Computed values

wurtzite-stannite HgCu₂SiS₄ was studied in r²SCAN+rVV10, where its energy of formation equals -0.50 eV/atom.
Within r2SCAN, MgBa₃Si₂O₈ in P3̄, #147 is found to have a net moment of 0.00 μB/atom.
AlFeHf in Amm2, #38 was studied in r2SCAN, where its mean energy of a set of vacancies equals 2.20 eV.
Within G0W0 from r²SCAN, Ca₃TeO₆ in P2₁/c, #14 is found to have a theoretical band gap by G0W0 of 6.33 eV.
Within r²SCAN+rVV10, the (011̄5) facet of Zr₄CN₃ in R3̄m, #166 is found to have a work function of 3.07 eV.
Within the study of a defect (r²SCAN, against HSE06's band edges, with one trapped carrier's self-interaction removed), K_Ba in BaGaBO₃F₂ in P6₃/m, #176 is found to have a defect's formation energy in mid-gap, under the growth that favours it of -0.13 eV.
Within r2SCAN, In as a dilute alloying solute in TiScN₂ in R3̄m, #166 is found to have a heat of solution of In of 2.38 eV, a heat of solution of In at saturation of 2.38 eV and a change of volume by one atom of In of 7.1 Å³.
Within r2SCAN, TcBi₂₃Te₂₄Se₂₄ in Cm, #8 is found to have a theoretical band gap of 0.48 eV.
Neutral Va_V in VIn₃O₆ in Ia3̄, #206 (V-rich) was studied in r²SCAN+U, where its defect formation energy equals 5.45 eV.
Within r2SCAN, neutral Vac_N in δ1-MoN (N-rich) is found to have a defect formation energy of 0.19 eV.
Cu4HfTe4 in I-42m was studied in the study of doping limits (r²SCAN, against HSE06's band edges), where its n-type doping limit below the conduction-band bottom equals 1.14 eV and its p-type doping limit above the valence-band top equals 0.02 eV.
Within r²SCAN+rVV10, ReC₄O₄Cl in P2₁/c, #14 is found to have a shear modulus of 8 GPa and a Young's modulus of 21 GPa.
PbSnB₂O₆ in R3̄, #148 was studied in r2SCAN, where its density equals 6.08 g/cm³, its energy above competing phases equals -2 meV/atom and its cohesive energy equals 5.70 eV/atom.
Within HSE06, Ba₃SeO₆ in R3̄, #148 is found to have a theoretical band gap of 4.67 eV.
Within r2SCAN, the (110) facet of Al₂₆InP₂₇ in F4̄3m, #216 is found to have a surface energy of 1.03 J/m2.
Within the study of a defect (r²SCAN+rVV10, against HSE06's band edges), Cu_Zn in ZnAg₂GeTe₄ in I4̄, #82 is found to have a defect's formation energy in mid-gap, under the growth that favours it of 0.04 eV.